Computed values

## A-site-ordered perovskite YCu3Mn4O12 in Im-3
r2SCAN+U results
relative change in magnetic moment per unit volumetric strain, (dM/M)/(dV/V): 0.75
B: 220 GPa

## AlCr4Te8 in F-43m
r2SCAN+rVV10 results
relative change in magnetic moment per unit volumetric strain, (dM/M)/(dV/V): 0.59
B: 43.8 GPa

## Ag6ZrF12 in R-3
DFT-r2SCAN results
relative change in magnetic moment per unit volumetric strain, (dM/M)/(dV/V): 0.03
B: 59.9 GPa

## ScIn in P4/mmm
DFT-r2SCAN results
relative change in magnetic moment per unit volumetric strain, (dM/M)/(dV/V): 0.47
B: 70.9 GPa